Ti4CuInN2 [P-6m2] by DFT (r2SCAN) -> ⟨q_Bader⟩(Ti) 1.45 e, ⟨q_Bader⟩(Cu) -1.09 e, ⟨q_Bader⟩(In) -0.85 e, ⟨q_Bader⟩(N) -1.92 e
InMnBr3 [No. 62] by hybrid DFT (HSE06) -> calculated direct band gap 2.87 eV
Sn3Ba2 [No. 64] by DFT (r2SCAN) -> DOS at the Fermi level 0.59 per eV per atom
AlPdYb [No. 62] by DFT (r2SCAN) (remark: metallic, and in good metals electrons carry most of the heat) -> Pugh's ratio B/G 2.73, vl 3.89 km/s, transverse acoustic velocity 1.93 km/s, average acoustic velocity 2.17 km/s, TD 239 K, amorphous limit of the lattice thermal conductivity 0.59 W/mK